DFT results

Formula	System	Functional	Remark	Shortest N-Hf bond length between adsorbate and surface [Å]	Largest adsorption-induced change in Si-N bond length [Å]	Largest adsorption-induced change in C-N bond length [Å]	Largest adsorption-induced change in Si-H bond length [Å]
SiH2(NMe2)2 adsorbed on amorphous HfO2 with 6.7 OH per nm²	adsorbed without dissociation, 0.84/nm²	r2SCAN+rVV10	one small patch, and a learned potential made the glass	2.64	0.083	0.033	-0.016